DFT results

When incoming H atom adsorbed on Rh(111) with 3.0 CH₂CHCH₂ per nm² already on the surface (1.01 nm² cell) is calculated with rev-vdW-DF2, the minimum adsorbate–surface H–Rh distance is 1.85 angstrom.